Calculated properties

According to DFT (r2SCAN), CuNi6Nb [P-6m2] has an electric field gradient Vzz at Nb of -1.61 ×10²¹ V/m², a niobium electric field gradient (EFG) asymmetry parameter of 0.00, a Nb quadrupolar coupling constant CQ (absolute value) of 12.4 MHz, a Nb NQR frequency ν_NQR (highest line) of 2.07 MHz, an electric field gradient Vzz at Cu of 1.05 ×10²¹ V/m² and a copper electric field gradient (EFG) asymmetry parameter of 0.00.

According to DFT (r2SCAN), BaRh3GeB [Cmcm] has a Drude plasma frequency of 2.03 eV, an RMS Fermi velocity of 2.92 ×10⁵ m/s, a product of resistivity and mean free path of 38.8 ×10⁻¹⁶ Ω m², a ħω_p,min of 1.71 eV, a ħω_p (max) of 2.23 eV and a ρ0λ along the best axis of 34.6 ×10⁻¹⁶ Ω m².

At the r2SCAN+rVV10 level, C8H6Br3NO [Pca2_1] shows a theoretical smallest direct gap of 3.07 eV.

At the DFT (r2SCAN) level, Mn2NbTi [P4/mmm] shows a ΔHf of -0.06 eV atom⁻¹.

According to DFT (r2SCAN), ScYAs2 [R-3m] has an Y 4d PDOS at EF (states/eV/Y atom) of 0.11, a Sc 3d PDOS at EF (states/eV/Sc atom) of 0.11, an As 4s PDOS at EF (states/eV/As atom) of 0.00 and an As 4p PDOS at EF (states/eV/As atom) of 0.075.

According to DFT (r2SCAN), Pt8MoV2 [C2/m] has a V/N of 14.9 Å³/atom.

According to DFT (r2SCAN), AgPtKH6 [P312] has an average volume of potassium atoms by Bader partitioning of 22.7 Å³, an average volume of platinum atoms by Bader partitioning of 21.8 Å³, an average volume of silver atoms by Bader partitioning of 22.6 Å³ and an average volume of hydrogen atoms by Bader partitioning of 8.5 Å³.

According to DFT (r2SCAN), ScYO2S [P4mm] has an electric field gradient Vzz at Y of 5.44 ×10²¹ V/m², an yttrium electric field gradient (EFG) asymmetry parameter of 0.00, an electric field gradient Vzz at Sc of 3.82 ×10²¹ V/m², a scandium electric field gradient (EFG) asymmetry parameter of 0.00, a Sc quadrupolar coupling constant CQ (absolute value) of 20.3 MHz and a Sc NQR frequency ν_NQR (highest line) of 4.35 MHz.

According to DFT (r2SCAN), PtNiLa3 [C2/m] has a N(EF) of 0.91 per eV per atom.

According to DFT (r2SCAN), Ag3Co2La8 [C2/m] has a La 5d PDOS at EF (states/eV/La atom) of 1.03, a La 4f PDOS at EF (states/eV/La atom) of 0.094, a Co 3d PDOS at EF (states/eV/Co atom) of 0.41 and an Ag 4d PDOS at EF (states/eV/Ag atom) of 0.037.

According to r2SCAN+rVV10 shifted to the HSE06 gap, K2TbDyS4 [P2/m] has a RI (long-wavelength limit) of 2.16, an electronic part of the relative permittivity (εel) of 4.68, a real part of the complex refractive index at 589 nm of 2.26, a static electronic birefringence of 0.105, a birefringence Δn at 589 nm of 0.133 and an Abbe number of 15.

According to r2SCAN + spin-orbit coupling, SnGeO3 [C2/c] has a VB spin splitting of 0.00 meV, a VB spin-splitting coefficient α of 0.00 eV Å, a conduction band spin-splitting energy of 0.00 meV and a linear spin-splitting coefficient of the conduction band of 0.00 eV Å.

At the DFT (r2SCAN) level, Ir3Ni [P-6m2] shows a (ρλ)_max (worst transport axis) of 13.1 ×10⁻¹⁶ Ω m².

At the DFT (r2SCAN) level, BaPb(CO3)2 [C2/c] shows a hull distance of 22 meV per atom, a crystal binding energy relative to isolated atoms of 5.66 eV atom⁻¹, a crystal density of 5.14 g/cm^3 and an energy of formation including the spin-orbit interaction of -1.914 eV atom⁻¹.

At the DFT (r2SCAN) level, Pd5RhSc2 [Pbam] shows a reflectivity (450 nm) of 66 %, a reflectivity (550 nm) of 57 %, a reflectivity (633 nm) of 47 % and a reflectivity (650 nm) of 46 %.

According to r2SCAN+U shifted to the HSE06 gap, CdMn2P4O14 [P-1] has a RI (long-wavelength limit) of 1.75, an electronic part of the relative permittivity (εel) of 3.05, a real part of the complex refractive index at 589 nm of 1.78, a static electronic birefringence of 0.137, a birefringence Δn at 589 nm of 0.164 and an Abbe number of 29.